Simulation summary

| Compound | Symmetry | Case | Functional | Remark | Result |
|---|---|---|---|---|---|
| TiNbSi<sub>4</sub> | Amm2 | - | PBE | - | DOS within ~0.2 eV of E<sub>F</sub> 0.410 states/eV per atom |
| TiTaSiGe | Cm | (010) surface, 7.1 Å film | PBE | - | DOS within ~0.2 eV of E<sub>F</sub> 0.812 states/eV per atom |
| fluorite-type CoSi2 | Fm-3m | - | PBE | - | DOS within ~0.2 eV of E<sub>F</sub> 0.332 states/eV per atom; average v<sub>F</sub> 7.664 10⁵ m/s |
| NbAlN<sub>2</sub> (11-20) | P-3m1 | 4.3 Å thick film | r²SCAN | - | DOS within ~0.2 eV of E<sub>F</sub> 0.384 states/eV per atom |
| CdI2-type ferrous chloride | - | 2D form, layer count 2 | LDA | - | DOS within ~0.2 eV of E<sub>F</sub> 0.935 states/eV per atom; spin polarisation near the Fermi level -100 %; maximum atom-resolved spin moment 3.378 μB |
| D019 WIr<sub>3</sub> (0001) | - | 6.6 Å thick film | r²SCAN | - | DOS within ~0.2 eV of E<sub>F</sub> 0.608 states/eV per atom |
| Cr2In | I4/mmm | (101) surface, 8.6 Å film | r²SCAN+rVV10 | - | DOS within ~0.2 eV of E<sub>F</sub> 0.656 states/eV per atom |
| B2 MgLi (110) | Pm-3m | 9.7 Å thick film | PBEsol | - | DOS within ~0.2 eV of E<sub>F</sub> 0.504 states/eV per atom |
| L11 PtCu | R-3m | (10-10) surface, 6.3 Å film | PBE | - | DOS within ~0.2 eV of E<sub>F</sub> 0.839 states/eV per atom |
| CuZnSe<sub>2</sub> | R3m | - | PBEsol | - | DOS within ~0.2 eV of E<sub>F</sub> 0.477 states/eV per atom; average v<sub>F</sub> 4.578 10⁵ m/s |
| Hf<sub>2</sub>TaC<sub>3</sub> (010) | Immm | 9.1 Å thick film | rev-vdW-DF2 | - | DOS within ~0.2 eV of E<sub>F</sub> 0.207 states/eV per atom |
| Al (aluminum) | - | - | PBEsol | - | DOS within ~0.2 eV of E<sub>F</sub> 0.395 states/eV per atom; average v<sub>F</sub> 14.29 10⁵ m/s |
| HfNbN<sub>2</sub> (11-20) | P-3m1 | 7.5 Å thick film | r²SCAN | - | DOS within ~0.2 eV of E<sub>F</sub> 0.601 states/eV per atom |
| HfWN<sub>2</sub> (11-20) | P-6m2 | 7.3 Å thick film | PBEsol | - | DOS within ~0.2 eV of E<sub>F</sub> 0.555 states/eV per atom |
| Ni4GeSi | Pmn21 | (010) surface, 5.0 Å film | PBEsol | - | DOS within ~0.2 eV of E<sub>F</sub> 0.758 states/eV per atom |
| Ni<sub>2</sub>B (dinickel boride) | I4/mcm | - | WC | - | DOS within ~0.2 eV of E<sub>F</sub> 0.624 states/eV per atom |
| Cu (copper) | - | (001) face, 10.9 Å thick film | PBE | - | DOS within ~0.2 eV of E<sub>F</sub> 0.333 states/eV per atom |
| AgCuAl<sub>2</sub> (11-20) | R3m | 4.3 Å thick film | vdW-DF | - | DOS within ~0.2 eV of E<sub>F</sub> 0.389 states/eV per atom |
| B31 nickel monosilicide (001) | - | 11.0 Å thick film | PBEsol | - | DOS within ~0.2 eV of E<sub>F</sub> 0.386 states/eV per atom |
| Ti<sub>2</sub>PBr (11-20) | P-6m2 | 6.7 Å thick film | vdW-DF2 | - | DOS within ~0.2 eV of E<sub>F</sub> 1.006 states/eV per atom |
| FeTi<sub>2</sub>S<sub>4</sub> (001) | C2/m | 10.0 Å thick film | RPBE | doubtful | DOS within ~0.2 eV of E<sub>F</sub> 0.496 states/eV per atom |
| Ni<sub>2</sub>AuAg (010) | C2/m | 6.9 Å thick film | LDA | - | DOS within ~0.2 eV of E<sub>F</sub> 1.287 states/eV per atom; spin polarisation near the Fermi level -67.75 %; maximum atom-resolved spin moment 0.634 μB |
| RuNiSi4 | C2/m | (100) surface, 6.3 Å film | LDA | - | DOS within ~0.2 eV of E<sub>F</sub> 0.496 states/eV per atom |
| HfSnSe<sub>4</sub> (001) | I4<sub>1</sub>/a | 10.3 Å thick film | PBE | - | DOS within ~0.2 eV of E<sub>F</sub> 0.447 states/eV per atom |
| β-nickel(II) sulfide (11-20) | - | 9.4 Å thick film | r²SCAN | doubtful | DOS within ~0.2 eV of E<sub>F</sub> 0.400 states/eV per atom |
| Pd (palladium) | - | thin film exposing the (111) face, ca. 9 Å thick | PBEsol | - | DOS within ~0.2 eV of E<sub>F</sub> 2.224 states/eV per atom |
| MgLa<sub>6</sub>In (010) | Cm | 7.5 Å thick film | PBE | - | DOS within ~0.2 eV of E<sub>F</sub> 1.577 states/eV per atom |
| 2H-niobium disulfide | P6<sub>3</sub>/mmc | 2D form, layer count 2 | PBE+SOC | - | DOS within ~0.2 eV of E<sub>F</sub> 0.848 states/eV per atom |
| SnGe | Pmm2 | - | PBEsol | - | DOS within ~0.2 eV of E<sub>F</sub> 0.089 states/eV per atom |
| HfMnGe (10-10) | P-62m | 22.6 Å thick film | r²SCAN | - | DOS within ~0.2 eV of E<sub>F</sub> 0.447 states/eV per atom; spin polarisation near the Fermi level 17.99 %; maximum atom-resolved spin moment 3.363 μB |
| CuAuSn | - | thin film exposing the (001) face, ca. 13 Å thick | PBEsol | - | DOS within ~0.2 eV of E<sub>F</sub> 0.339 states/eV per atom |
| AgSbTe2 | R-3m | (11-20) surface, 8.6 Å film | PBEsol | - | DOS within ~0.2 eV of E<sub>F</sub> 0.180 states/eV per atom |